Simulation summary

Task: estimate the RPA@PBEsol result for MoTaSi3C5 in P3m1 (remark: doubtful: it includes the strain energy of another functional's geometry).
Answer: E_form 0.0 eV/atom

Q: What does DFT (PBEsol) give for Al2GaInN3P in Imm2?
A: The E_form is -0.5 eV/atom.